DFT results

## Ca2TaMoO6 (space group P21/c, monoclinic), (110) facet
r2SCAN+U+rVV10 results
surface formation energy: 1.69 J/m²

## Mg2Zr5O12 (space group P1, triclinic), (2-10) facet
r²SCAN results
surface formation energy: 1.11 J/m²

## CaTi3N (space group P4/mmm, tetragonal), (211) facet
r²SCAN results
remark: perhaps lowered by a distortion
surface formation energy: 0.80 J/m²

## bilayer calcium ruthenate (space group Cmc21, orthorhombic), (100) facet
r²SCAN results
surface formation energy: 0.88 J/m²

## AgPTe (space group Pnma, orthorhombic), (100) facet
r²SCAN results
surface formation energy: 0.19 J/m²

## Sr2PdAl2 (space group C2/c, monoclinic), (100) facet
r²SCAN results
surface formation energy: 0.76 J/m²

## Cu11In9 (space group P2/m, monoclinic), (310) facet
r²SCAN results
surface formation energy: 0.93 J/m²

## La2Te2S (space group Pnma, orthorhombic), (301) facet
r2SCAN+rVV10 results
surface formation energy: 0.70 J/m²

## chromium germanium carbide MAX phase, (0001) facet
r²SCAN results
surface formation energy: 1.78 J/m²

## CaYAlO4 (space group I4mm), (101) surface
r²SCAN results
surface formation energy: 1.53 J/m²

## RbIrS2 (space group R-3m, rhombohedral), (0001) facet
r²SCAN results
remark: may be polar
surface formation energy: 1.19 J/m²

## iron trialuminide (space group P42/mnm, tetragonal), (111) facet, spin-unpolarized
r²SCAN results
remark: may be polar
surface formation energy: 1.85 J/m²

## Ag16Ga7B8AsS32 (space group I-4, tetragonal), (110) facet
r²SCAN results
surface formation energy: 0.28 J/m²

## Ga5Pb (space group Cmmm), (041) surface
r²SCAN results
remark: perhaps lowered by a distortion
surface formation energy: 0.12 J/m²

## Nb5Cu (space group P4/mmm, tetragonal), (001) facet
r²SCAN results
surface formation energy: 2.16 J/m²

## Hf2Nb2C3 (space group R-3m, rhombohedral), (0001) facet
r²SCAN results
surface formation energy: 2.58 J/m²

## Cu2CoO4 (space group Fd-3m), (311) surface
r2SCAN+U+rVV10 results
surface formation energy: 1.53 J/m²

## BBN (space group Cmc21, orthorhombic), (110) facet
r²SCAN results
surface formation energy: 0.91 J/m²

## Nb5Si2As (space group I4/mcm, tetragonal), (213) facet
r²SCAN results
surface formation energy: 2.09 J/m²

## Re2Al (space group I4/mmm), (107) surface
GGA-PBEsol results
surface formation energy: 3.19 J/m²

## MgAu5Ga (space group P4/mmm), (001) surface
r²SCAN results
surface formation energy: 0.84 J/m²

## ZrSn15O32 (space group Fmmm, orthorhombic), (211) facet
r²SCAN results
surface formation energy: 1.70 J/m²

## Ta3W5 (space group Im-3m, cubic), (111) facet
r²SCAN results
surface formation energy: 3.73 J/m²

## LaGe (space group Cmcm), (010) surface
r²SCAN results
surface formation energy: 0.93 J/m²

## UPd2Al3 (space group P6/mmm, hexagonal), (11-20) facet
r²SCAN results
surface formation energy: 1.65 J/m²

## Zr3InC2 (space group P63/mmc, hexagonal), (10-10) facet
r²SCAN results
surface formation energy: 1.87 J/m²

## Rb3InO3 (space group P21/c), (10-2) surface
r²SCAN results
surface formation energy: 0.37 J/m²

## V5Si4 (space group Pnma, orthorhombic), (031) facet
r²SCAN results
surface formation energy: 1.97 J/m²

## MgMo2O4 (space group Fd-3m), (100) surface
r2SCAN+U+rVV10 results
surface formation energy: 1.90 J/m²

## Ru2IrO6 (space group P321, trigonal), (11-21) facet
r²SCAN results
surface formation energy: 1.48 J/m²

## strontium tungsten oxide (space group P21/c, monoclinic), (11-2) facet
r2SCAN+rVV10 results
surface formation energy: 0.73 J/m²

## Rh5HgGa4 (space group P4/mmm, tetragonal), (105) facet
r²SCAN results
surface formation energy: 1.48 J/m²